DFT results

rock-salt scandium(III) nitride in No. 225, Mo substitutional on Sc, 1 in 16 by r2SCAN+rVV10 => substitution energy 3.54 eV
Ta4CN3 in P-6m2 by vdW-DF2 (remark: doubtful: it includes the strain energy of another functional's geometry) => energy of formation -0.82 eV/atom